According to N12, I2MgS2Sr2 [I4/mmm, #139] has a computed electronic band gap of 2.29 eV.
At the r²SCAN level, the (10-11) surface of Ba6Sr8Ca [R-3] (8.6 Å film) shows an average nearest-neighbor distance ⟨d_NN⟩ of 4.143 angstrom, a slab thickness d between the centres of the outermost atoms of 7.742 angstrom and a shortest interatomic distance d_min of 4.040 angstrom.
According to r²SCAN+rVV10, As(Te) (site 2 of 3) in ordered PbSe0.5Te0.5 [Pm, #6] (1 in every 6 substituted) (remark: doubtful) has a substitution energy of 1.14 eV.
According to r²SCAN+D3(BJ), a (10-11)-oriented surface of hexagonal O3Y2 [P-3m1, #164] (5.5 Å thick layer) has an ionization energy of 2.96 eV.
At the SG4 level, Al4NiSc [P21/m, #11] shows a near-Fermi-level density of states (DOS, window half-width ≈ 0.4 eV) of 0.330 states/eV per atom.
At the PBEsol level, a (10-10)-oriented surface of Ge2PdY3Zn3 [P-62m, #189] (5.9 Å thick layer) shows a surface energy γ of 1.52 J/m2.
According to HSE06, a (10-10)-oriented surface of Ag2In4LaPd [R-3m, #166] (4.0 Å thick layer) has a near-Fermi-level density of states (DOS, window half-width ≈ 0.2 eV) of 0.626 states/eV per atom.
According to WC, Si substituting for P in BaMg2P2 [I4/mmm] (1 in 18) (remark: doubtful) has a total spin moment m_s of the cell of 0.250 Bohr magnetons and a largest local magnetic moment (spin contribution) of 0.104 Bohr magnetons.
According to HSE06, the (110) surface of K3In2Br5 [I4/mmm] (9.8 Å film) has an average nearest-neighbor distance ⟨d_NN⟩ of 3.282 angstrom, a slab thickness d between the centres of the outermost atoms of 6.605 angstrom and a shortest interatomic distance d_min of 3.253 angstrom.
At the LDA level, the (311) surface of Pt [Fm-3m] (4.7 Å film) shows a near-Fermi-level density of states (DOS, window half-width ≈ 0.2 eV) of 1.500 states/eV per atom.
According to PBEsol, Ca3MgSO3 [Amm2] has a computed electronic band gap of 2.93 eV.
At the HSE06 level, Pb(Al) (site 3 of 3) in Ag3Al2InSe6 [I-4, #82] (1 in every 4 substituted) (remark: doubtful: it includes the strain energy of another functional's geometry) shows a substitution energy of 2.42 eV.
According to PBEsol, Te(Se) (next to 3 Cd and 3 Mg) in Cd2MgSSe2 [P3m1, #156] (1 in every 18 substituted) has a substitution energy of 0.89 eV.
According to mBEEF, a (010) film of Hf2CuGe (about 8 Å thick (on the ordered crystal's own axes), with Au for the outermost Cu) has a work function φ of 4.22 eV.
At the LDA level, a free-standing 2D crystal of FeO3Pb [R-3, #148] (number of layers: 2) shows a near-Fermi-level density of states (DOS, window half-width ≈ 0.2 eV) of 0.663 states/eV per atom, a degree of spin polarisation around E_F of -99.62 % and a largest local magnetic moment (spin contribution) of 1.713 Bohr magnetons.
According to r²SCAN, neutral Vac(Si) (next to 8 Nb and 2 V) in Nb4Si3V [C2/c, #15] (32-atom host supercell, chemical potentials taken from the elemental phases) has a formation energy of 4.28 eV.
At the HSE06 level, Si(As) in AsAuC2Ta4 [P-6m2, #187] (1 in every 4 substituted) shows a near-Fermi-level density of states (DOS, window half-width ≈ 0.4 eV) of 0.295 states/eV per atom.
According to PBEsol, Ag2O4P [Fddd, #70] has an atomic volume of 13.1 Å^3/atom.
According to PBEsol, Ni10PbSiAs2 [I4/mmm] (remark: doubtful: the cell and its end members may not have kept one structure) has a mixing energy relative to Ni5PbAs and Ni5SiAs in the P4/mmm structure of 22.15 meV atom⁻¹.
At the r²SCAN+SOC level, a (010)-oriented surface of Mo3Nb2Ta [Amm2, #38] (4.8 Å thick layer) shows a near-Fermi-level density of states (DOS, window half-width ≈ 0.2 eV) of 0.840 states/eV per atom.
According to r²SCAN, a (110)-oriented surface of AlCoIrMn [F-43m, #216] (6.2 Å thick layer) (remark: doubtful) has a work function φ of 4.82 eV.
According to HSE12s, a (010)-oriented surface of ClHORb2 [P21/m, #11] (6.6 Å thick layer) has an ionization energy of 5.49 eV.
According to HSE06, a (001)-oriented surface of CaF6Ti [Fm-3m, #225] (12.3 Å thick layer) has a computed smallest valence-to-conduction band gap at the same k-point of 6.848 eV.
According to r²SCAN+SOC, Y substituting for Ca in BaCaS2 [P63/mmc] (1 in 8) has a substitution energy of 0.24 eV.
At the MVS level, Pt(Pd) in GePdS3 [C2/m, #12] (doped with 25% platinum) shows a computed largest gap near E_F of 1.304 eV and a computed energy of the lowest unoccupied state relative to the highest occupied state of 1.304 eV.
At the LDA level, Sr2Sc2O5 [C2/m] shows a computed electronic band gap of 3.57 eV.
According to PBEsol, AgCuHgS4Si [I-4, #82] has a m_e* of 0.11 mₑ.
According to PBEsol, C(B) in B12Np [Fm-3m, #225] (doped with 8.33% carbon) has a degree of spin polarisation around E_F of 37.59 %.
At the r²SCAN level, a (001)-oriented surface of Ga2Mg3Pd3 [Cmcm, #63] (13.1 Å thick layer) shows a surface energy γ of 1.07 J/m2.
According to PBEsol, InGe [P4/mmm] has a computed electronic band gap of 0.00 eV.
According to PBEsol, a neutral P interstitial in In3AlPSb3 [Pmm2] (32-atom cell) (remark: doubtful) has a total spin moment m_s of the cell of 0.333 Bohr magnetons and a largest local magnetic moment (spin contribution) of 0.067 Bohr magnetons.
According to PBEsol, Fe2Mn3Si3 [P63/mcm, #193] has a near-Fermi-level density of states (DOS, window half-width ≈ 0.4 eV) of 1.074 states/eV per atom, a degree of spin polarisation around E_F of -3.13 % and a largest local magnetic moment (spin contribution) of 0.815 Bohr magnetons.